[PET-OMat-S (machine-learned potential)] IrSTe in Cm: volume per atom = 21.0 A^3/atom
[MACE-MPA-0 (machine-learned potential)] RuNiGe2 in P21: volume per atom = 13.7 A^3/atom
[SevenNet-l3i5 (machine-learned potential)] ZrSnS4 in Pc: volume per atom = 21.2 A^3/atom
[PET-MAD-S 1.6 (machine-learned potential)] GaInSeTe in Fmmm, No. 69, +1.5% biaxial strain in the (001) plane: volume per atom = 29.3 A^3/atom